DFT results

Calculations on the reaction of SiH2I2 with Si2Cl6 to form SiH2ISiCl3 and SiCl3I in the gas phase with transition-state theory with Eckart tunneling on PW6B95-D3(BJ)//ωB97X-D3(BJ) (remark: not checked against measurements; a lower saddle may exist) yield a log10 of the high-pressure-limit rate constant (cm³ molecule⁻¹ s⁻¹) at 100 °C of -53.2, a log10 of the high-pressure-limit rate constant (cm³ molecule⁻¹ s⁻¹) at 200 °C of -45.2, a log10 of the high-pressure-limit rate constant (cm³ molecule⁻¹ s⁻¹) at 300 °C of -40.0 and a log10 of the high-pressure-limit rate constant (cm³ molecule⁻¹ s⁻¹) at 400 °C of -36.3. With transition-state theory with Eckart tunneling on r2SCAN-D4//ωB97X-D3(BJ), we obtain for the reaction of MoO2I2 with Si2Cl6 to form MoO2(SiCl3)I and SiCl3I in the gas phase (remark: not checked against measurements; a lower saddle may exist) a log10 of the high-pressure-limit rate constant (cm³ molecule⁻¹ s⁻¹) at 100 °C of -50.0, a log10 of the high-pressure-limit rate constant (cm³ molecule⁻¹ s⁻¹) at 200 °C of -42.9, a log10 of the high-pressure-limit rate constant (cm³ molecule⁻¹ s⁻¹) at 300 °C of -38.2 and a log10 of the high-pressure-limit rate constant (cm³ molecule⁻¹ s⁻¹) at 400 °C of -34.9. With transition-state theory with Eckart tunneling on ωB97M-V//ωB97X-D3(BJ), we obtain for the bimolecular gas-phase exchange SnCl2 + SiH(CH3)3 → SnHCl + SiCl(CH3)3 (remark: not checked against measurements) a log10 of the high-pressure-limit rate constant (cm³ molecule⁻¹ s⁻¹) at 100 °C of -23.8, a log10 of the high-pressure-limit rate constant (cm³ molecule⁻¹ s⁻¹) at 200 °C of -21.9, a log10 of the high-pressure-limit rate constant (cm³ molecule⁻¹ s⁻¹) at 300 °C of -20.7 and a log10 of the high-pressure-limit rate constant (cm³ molecule⁻¹ s⁻¹) at 400 °C of -19.8. Calculations on the bimolecular gas-phase exchange RhCl3 + BBr3 → RhBrCl2 + BBr2Cl with transition-state theory with Eckart tunneling on ωB97M-V//ωB97X-D3(BJ) (remark: not checked against measurements; in ωB97M-V at 300 °C it's limited by collisions, so only an upper bound; a ground state's spin is unsure; a lower saddle may exist; overstated, as the saddle lies below the reactants) yield a log10 of the high-pressure-limit rate constant (cm³ molecule⁻¹ s⁻¹) at 100 °C of -9.7, a log10 of the high-pressure-limit rate constant (cm³ molecule⁻¹ s⁻¹) at 200 °C of -9.6, a log10 of the high-pressure-limit rate constant (cm³ molecule⁻¹ s⁻¹) at 300 °C of -9.6 and a log10 of the high-pressure-limit rate constant (cm³ molecule⁻¹ s⁻¹) at 400 °C of -9.6. With transition-state theory with Eckart tunneling on ωB97M-V//ωB97X-D3(BJ), we obtain for the gas-phase oxidative addition Rh(CH2CHCH2)(CO) + H2S → RhH(CH2CHCH2)(SH)(CO) (remark: this method missed its lab check on rates; in ωB97M-V at 300 °C it's limited by collisions, so only an upper bound; part of the path wasn't followed, so the barrier may be higher; overstated, as the saddle lies below the reactants; may be far slower at low pressure) a log10 of the high-pressure-limit rate constant (cm³ molecule⁻¹ s⁻¹) at 100 °C of -9.4, a log10 of the high-pressure-limit rate constant (cm³ molecule⁻¹ s⁻¹) at 200 °C of -9.3, a log10 of the high-pressure-limit rate constant (cm³ molecule⁻¹ s⁻¹) at 300 °C of -9.3 and a log10 of the high-pressure-limit rate constant (cm³ molecule⁻¹ s⁻¹) at 400 °C of -9.3. Calculations on the gas-phase reaction Hf(CH3O)(MeCp)2(CH3) + HOSiH2OSiH2OH → Hf(OSiH2OSiH2OH)(CH3O)(MeCp)(CH3) + MeCpH (path: direct proton transfer from the second OH; second reactant: a molecular model of a pair of neighbouring silanols; surface modeled: silica; MeCpH: 1-methylcyclopentadiene) with transition-state theory with Eckart tunneling on r2SCAN-D4//ωB97X-D3(BJ) (remark: not checked against measurements; part of the path wasn't followed, so the barrier may be higher) yield a log10 of the high-pressure-limit rate constant (cm³ molecule⁻¹ s⁻¹) at 100 °C of -18.4, a log10 of the high-pressure-limit rate constant (cm³ molecule⁻¹ s⁻¹) at 200 °C of -18.2, a log10 of the high-pressure-limit rate constant (cm³ molecule⁻¹ s⁻¹) at 300 °C of -18.1 and a log10 of the high-pressure-limit rate constant (cm³ molecule⁻¹ s⁻¹) at 400 °C of -18.0. With transition-state theory with Eckart tunneling on PW6B95-D3(BJ)//ωB97X-D3(BJ), we obtain for the gas-phase abstraction Rh(C2H4)2(acac) + F → Rh(CH3C(O)CHC(CH2)O)(C2H4)2 + HF (acac: acetylacetonate) (remark: not checked against measurements; in ωB97M-V at 300 °C it's limited by collisions, so only an upper bound; overstated, as the saddle lies below the reactants) a log10 of the high-pressure-limit rate constant (cm³ molecule⁻¹ s⁻¹) at 100 °C of -9.3, a log10 of the high-pressure-limit rate constant (cm³ molecule⁻¹ s⁻¹) at 200 °C of -9.2, a log10 of the high-pressure-limit rate constant (cm³ molecule⁻¹ s⁻¹) at 300 °C of -9.2 and a log10 of the high-pressure-limit rate constant (cm³ molecule⁻¹ s⁻¹) at 400 °C of -9.2. Calculations on the reaction of BBr3 with SiH2Cl2 to form BBr2SiHCl2 and HBr in the gas phase with transition-state theory with Eckart tunneling on PW6B95-D3(BJ)//ωB97X-D3(BJ) (remark: not checked against measurements) yield a log10 of the high-pressure-limit rate constant (cm³ molecule⁻¹ s⁻¹) at 100 °C of -34.8, a log10 of the high-pressure-limit rate constant (cm³ molecule⁻¹ s⁻¹) at 200 °C of -30.6, a log10 of the high-pressure-limit rate constant (cm³ molecule⁻¹ s⁻¹) at 300 °C of -27.8 and a log10 of the high-pressure-limit rate constant (cm³ molecule⁻¹ s⁻¹) at 400 °C of -25.8. Calculations on the bimolecular gas-phase exchange ScBr3 + SiCl(CH3)3 → ScBr2Cl + SiBr(CH3)3 with transition-state theory with Eckart tunneling on ωB97M-V//ωB97X-D3(BJ) (remark: not checked against measurements; overstated, as the saddle lies below the reactants) yield a log10 of the high-pressure-limit rate constant (cm³ molecule⁻¹ s⁻¹) at 100 °C of -14.7, a log10 of the high-pressure-limit rate constant (cm³ molecule⁻¹ s⁻¹) at 200 °C of -14.8, a log10 of the high-pressure-limit rate constant (cm³ molecule⁻¹ s⁻¹) at 300 °C of -14.8 and a log10 of the high-pressure-limit rate constant (cm³ molecule⁻¹ s⁻¹) at 400 °C of -14.9. Calculations on the addition MoOCl3(g) + N2H4(g) → Mo(NH2NH)(OH)Cl3(g) with transition-state theory with Eckart tunneling on r2SCAN-D4//ωB97X-D3(BJ) (remark: not checked against measurements; may be far slower at low pressure; the pair may be trapped as a complex) yield a log10 of the high-pressure-limit rate constant (cm³ molecule⁻¹ s⁻¹) at 100 °C of -18.5, a log10 of the high-pressure-limit rate constant (cm³ molecule⁻¹ s⁻¹) at 200 °C of -18.0, a log10 of the high-pressure-limit rate constant (cm³ molecule⁻¹ s⁻¹) at 300 °C of -17.6 and a log10 of the high-pressure-limit rate constant (cm³ molecule⁻¹ s⁻¹) at 400 °C of -17.2. With transition-state theory with Eckart tunneling on PBE0-D3(BJ)//ωB97X-D3(BJ), we obtain for the gas-phase silylation MoH2Cp2 + SiHCl3 → MoH(SiCl3)Cp2 + H2 (remark: not checked against measurements; part of the path wasn't followed, so the barrier may be higher) a log10 of the high-pressure-limit rate constant (cm³ molecule⁻¹ s⁻¹) at 100 °C of -34.2, a log10 of the high-pressure-limit rate constant (cm³ molecule⁻¹ s⁻¹) at 200 °C of -29.9, a log10 of the high-pressure-limit rate constant (cm³ molecule⁻¹ s⁻¹) at 300 °C of -27.1 and a log10 of the high-pressure-limit rate constant (cm³ molecule⁻¹ s⁻¹) at 400 °C of -25.0. With transition-state theory with Eckart tunneling on r2SCAN-D4//ωB97X-D3(BJ), we obtain for gas-phase protolytic ligand exchange between ZrF4 and HN(CH3)2 forming Zr(N(CH3)2)F3 and HF (remark: the same calculation in ωB97M-V missed its lab check on rates) a log10 of the high-pressure-limit rate constant (cm³ molecule⁻¹ s⁻¹) at 100 °C of -24.2, a log10 of the high-pressure-limit rate constant (cm³ molecule⁻¹ s⁻¹) at 200 °C of -21.6, a log10 of the high-pressure-limit rate constant (cm³ molecule⁻¹ s⁻¹) at 300 °C of -20.0 and a log10 of the high-pressure-limit rate constant (cm³ molecule⁻¹ s⁻¹) at 400 °C of -18.9. With transition-state theory with Eckart tunneling on PW6B95-D3(BJ)//ωB97X-D3(BJ), we obtain for the gas-phase protolysis Mo(OH)3Cl2 + H2O → Mo(OH)4Cl + HCl (remark: the same calculation in ωB97M-V missed its lab check on rates) a log10 of the high-pressure-limit rate constant (cm³ molecule⁻¹ s⁻¹) at 100 °C of -17.2, a log10 of the high-pressure-limit rate constant (cm³ molecule⁻¹ s⁻¹) at 200 °C of -16.5, a log10 of the high-pressure-limit rate constant (cm³ molecule⁻¹ s⁻¹) at 300 °C of -16.0 and a log10 of the high-pressure-limit rate constant (cm³ molecule⁻¹ s⁻¹) at 400 °C of -15.6. Calculations on the bimolecular gas-phase exchange BBr3 + SiCl4 → BBr2Cl + SiBrCl3 with transition-state theory with Eckart tunneling on PBE0-D3(BJ)//ωB97X-D3(BJ) (remark: not checked against measurements) yield a log10 of the high-pressure-limit rate constant (cm³ molecule⁻¹ s⁻¹) at 100 °C of -32.1, a log10 of the high-pressure-limit rate constant (cm³ molecule⁻¹ s⁻¹) at 200 °C of -28.4, a log10 of the high-pressure-limit rate constant (cm³ molecule⁻¹ s⁻¹) at 300 °C of -26.0 and a log10 of the high-pressure-limit rate constant (cm³ molecule⁻¹ s⁻¹) at 400 °C of -24.3. With transition-state theory with Eckart tunneling on PW6B95-D3(BJ)//ωB97X-D3(BJ), we obtain for the gas-phase ligand exchange PtH(CH3)(cod) + BH3 → PtH2(cod) + BH2CH3 (cod: 1,5-cyclooctadiene) (remark: not checked against measurements; overstated, as the saddle lies below the reactants) a log10 of the high-pressure-limit rate constant (cm³ molecule⁻¹ s⁻¹) at 100 °C of -11.4, a log10 of the high-pressure-limit rate constant (cm³ molecule⁻¹ s⁻¹) at 200 °C of -11.9, a log10 of the high-pressure-limit rate constant (cm³ molecule⁻¹ s⁻¹) at 300 °C of -12.2 and a log10 of the high-pressure-limit rate constant (cm³ molecule⁻¹ s⁻¹) at 400 °C of -12.4. With transition-state theory with Eckart tunneling on PBE0-D3(BJ)//ωB97X-D3(BJ), we obtain for the gas-phase protolysis ReF6 + HCl → ReClF5 + HF (remark: the same calculation in ωB97M-V missed its lab check on rates; strong spin-orbit coupling is left out) a log10 of the high-pressure-limit rate constant (cm³ molecule⁻¹ s⁻¹) at 100 °C of -26.2, a log10 of the high-pressure-limit rate constant (cm³ molecule⁻¹ s⁻¹) at 200 °C of -23.5, a log10 of the high-pressure-limit rate constant (cm³ molecule⁻¹ s⁻¹) at 300 °C of -21.7 and a log10 of the high-pressure-limit rate constant (cm³ molecule⁻¹ s⁻¹) at 400 °C of -20.4. With transition-state theory with Eckart tunneling on r2SCAN-D4//ωB97X-D3(BJ), we obtain for the gas-phase insertion GeH4 + SiHCl → GeH3SiH2Cl (remark: the same calculation in ωB97M-V missed its lab check on rates; a lower saddle may exist; may be far slower at low pressure) a log10 of the high-pressure-limit rate constant (cm³ molecule⁻¹ s⁻¹) at 100 °C of -11.1, a log10 of the high-pressure-limit rate constant (cm³ molecule⁻¹ s⁻¹) at 200 °C of -11.4, a log10 of the high-pressure-limit rate constant (cm³ molecule⁻¹ s⁻¹) at 300 °C of -11.6 and a log10 of the high-pressure-limit rate constant (cm³ molecule⁻¹ s⁻¹) at 400 °C of -11.7. With transition-state theory with Eckart tunneling on PW6B95-D3(BJ)//ωB97X-D3(BJ), we obtain for the gas-phase Ir(C2H4)(acac) + CH3OH oxidative addition yielding IrH(C2H4)(CH3O)(acac) (acac: acetylacetonate) (remark: the same calculation in ωB97M-V missed its lab check on rates; overstated, as the saddle lies below the reactants; may be far slower at low pressure) a log10 of the high-pressure-limit rate constant (cm³ molecule⁻¹ s⁻¹) at 100 °C of -9.5, a log10 of the high-pressure-limit rate constant (cm³ molecule⁻¹ s⁻¹) at 200 °C of -10.3, a log10 of the high-pressure-limit rate constant (cm³ molecule⁻¹ s⁻¹) at 300 °C of -11.0 and a log10 of the high-pressure-limit rate constant (cm³ molecule⁻¹ s⁻¹) at 400 °C of -11.5. Calculations on the gas-phase protolysis PtHCl(CO)2 + H2 → PtH2(CO)2 + HCl with transition-state theory with Eckart tunneling on r2SCAN-D4//ωB97X-D3(BJ) (remark: the same calculation in ωB97M-V missed its lab check on rates) yield a log10 of the high-pressure-limit rate constant (cm³ molecule⁻¹ s⁻¹) at 100 °C of -28.2, a log10 of the high-pressure-limit rate constant (cm³ molecule⁻¹ s⁻¹) at 200 °C of -24.8, a log10 of the high-pressure-limit rate constant (cm³ molecule⁻¹ s⁻¹) at 300 °C of -22.5 and a log10 of the high-pressure-limit rate constant (cm³ molecule⁻¹ s⁻¹) at 400 °C of -21.0. With transition-state theory with Eckart tunneling on PBE0-D3(BJ)//ωB97X-D3(BJ), we obtain for the reaction of NbF5 with PH3 to form Nb(PH2)F4 and HF in the gas phase (remark: the same calculation in ωB97M-V missed its lab check on rates) a log10 of the high-pressure-limit rate constant (cm³ molecule⁻¹ s⁻¹) at 100 °C of -28.7, a log10 of the high-pressure-limit rate constant (cm³ molecule⁻¹ s⁻¹) at 200 °C of -25.4, a log10 of the high-pressure-limit rate constant (cm³ molecule⁻¹ s⁻¹) at 300 °C of -23.2 and a log10 of the high-pressure-limit rate constant (cm³ molecule⁻¹ s⁻¹) at 400 °C of -21.6. Calculations on the gas-phase reaction between AlH(CH3)2 and atomic O yielding AlH(CH2)(CH3) and OH by abstraction with transition-state theory with Eckart tunneling on ωB97M-V//ωB97X-D3(BJ) (remark: in ωB97M-V at 300 °C it's limited by collisions, so only an upper bound; overstated, as the saddle lies below the reactants; the pair may be trapped as a complex) yield a log10 of the high-pressure-limit rate constant (cm³ molecule⁻¹ s⁻¹) at 100 °C of -9.2, a log10 of the high-pressure-limit rate constant (cm³ molecule⁻¹ s⁻¹) at 200 °C of -9.2, a log10 of the high-pressure-limit rate constant (cm³ molecule⁻¹ s⁻¹) at 300 °C of -9.1 and a log10 of the high-pressure-limit rate constant (cm³ molecule⁻¹ s⁻¹) at 400 °C of -9.1. With transition-state theory with Eckart tunneling on PBE0-D3(BJ)//ωB97X-D3(BJ), we obtain for the gas-phase reaction W((CH3)3CN)2(N(CH3)2)2 + H2O ⟶ W((CH3)3CNH)((CH3)3CN)(N(CH3)2)2(OH), an addition (remark: not checked against measurements; may be far slower at low pressure) a log10 of the high-pressure-limit rate constant (cm³ molecule⁻¹ s⁻¹) at 100 °C of -19.3, a log10 of the high-pressure-limit rate constant (cm³ molecule⁻¹ s⁻¹) at 200 °C of -18.3, a log10 of the high-pressure-limit rate constant (cm³ molecule⁻¹ s⁻¹) at 300 °C of -17.7 and a log10 of the high-pressure-limit rate constant (cm³ molecule⁻¹ s⁻¹) at 400 °C of -17.1. With transition-state theory with Eckart tunneling on ωB97M-V//ωB97X-D3(BJ), we obtain for the gas-phase protolysis NiCp2 + PH3 → Ni(PH2)Cp + CpH (remark: this method missed its lab check on rates) a log10 of the high-pressure-limit rate constant (cm³ molecule⁻¹ s⁻¹) at 100 °C of -31.8, a log10 of the high-pressure-limit rate constant (cm³ molecule⁻¹ s⁻¹) at 200 °C of -27.8, a log10 of the high-pressure-limit rate constant (cm³ molecule⁻¹ s⁻¹) at 300 °C of -25.1 and a log10 of the high-pressure-limit rate constant (cm³ molecule⁻¹ s⁻¹) at 400 °C of -23.2. Calculations on the reaction of SiBr4 with SiH2Cl2 to form SiHCl2SiBr3 and HBr in the gas phase with transition-state theory with Eckart tunneling on r2SCAN-D4//ωB97X-D3(BJ) (remark: not checked against measurements) yield a log10 of the high-pressure-limit rate constant (cm³ molecule⁻¹ s⁻¹) at 100 °C of -47.3, a log10 of the high-pressure-limit rate constant (cm³ molecule⁻¹ s⁻¹) at 200 °C of -40.3, a log10 of the high-pressure-limit rate constant (cm³ molecule⁻¹ s⁻¹) at 300 °C of -35.7 and a log10 of the high-pressure-limit rate constant (cm³ molecule⁻¹ s⁻¹) at 400 °C of -32.5.